DFT results

formula & symmetry & system & method & valence band maximum below the vacuum level [eV] \\
\hline
ordered In0.8Ga0.2As & I-4m2 & (100) surface plane, slab thickness = 8.5 Å & HISS & 5.52 \\